Simulation summary

Compound & Symmetry & Method & Result \\
\hline
Ag5CuO2Te & P4/mmm & WC & density of electronic states g(E) within roughly 0.2 eV on either side of the Fermi level 0.147 states/eV per atom \\
Be$_{2}$CuScTe$_{4}$ & I$\bar{4}$2m & SevenNet-l3i5 (machine-learned potential) & cell volume per atom 27.0 Å³ per atom \\